First-principles data

formula; system; theory; remark; adsorption energy (negative if bound) [eV]
PH3 adsorbed on amorphous SiO2 with 2.1 OSiMe3 and 2.1 OH per nm²; coverage 0.69 per nm², intact; HSE06-D3//r²SCAN+rVV10; "not checked against measurements; one small patch, and a learned potential made the glass; the surface is metastable, as it has a lower form"; -0.34
NH2 adsorbed on Si(100)-(2×1), with one F on each dimer atom; coverage 0.85 per nm², intact; rev-vdW-DF2//r²SCAN+rVV10; "not checked against measurements; at best metastable, as a reacted form is lower in r2SCAN+rVV10; a bond of the surface opens"; -2.50
EtOH adsorbed on bare monoclinic HfO2(001); 0.95 intact molecules per nm²; RPBE-D3//r²SCAN+rVV10; "the surface is metastable, as it has a lower form; at best metastable, as a reacted form is lower in r2SCAN+rVV10"; -1.35
Ti(OiPr)4 adsorbed on hydroxylated α-Al2O3(0001), with 15.3 bridging OH per nm²; 0.73 intact molecules per nm²; rev-vdW-DF2//r²SCAN+rVV10; not checked against measurements; -1.44